Simulation summary

DFT (LDA) run on orthorhombic ordered W0.25Mo0.75Te2 in Pmm2, no. 25 (remark: doubtful) finished: me* = 0.50 m0
DFT-r2SCAN run on 211 MAX phase AlCZr2, +0.5% uniaxial strain along [0001] finished: mean atomic volume = 17.4 Å³/atom
DFT-r2SCAN run on orthorhombic CdHg2Te5Zn2 in Imm2, no. 44, +1.5% uniaxial strain along [100] (remark: without LO-TO splitting) finished: highest Γ-point phonon frequency = 175 cm^-1
PBE+D3(BJ) run on monoclinic P2Te3 in P21/c, no. 14 finished: average of the 2 shortest interatomic distances from the Te site = 2.619 Å
DFT (LDA) run on ferroelectric LiNbO3 in R3c, no. 161 (remark: doubtful) finished: me* = 1.32 m0
WC run on monoclinic CdMgO8Si2Zn2 in C2, no. 5, -0.5% biaxial strain in the (010) plane finished: me* = 0.34 m0
DFT-PBEsol run on SnGeSe2 in R-3m, -0.5% biaxial strain in the (0001) plane finished: mean atomic volume = 23.6 Å³/atom
MACE-MPA-0 (machine-learned potential) run on tetragonal Fe9Ni2Pt in P4/mmm, no. 123 finished: lowest q = 0 optical phonon frequency ν_opt (minus sign if imaginary) = 101.1 cm^-1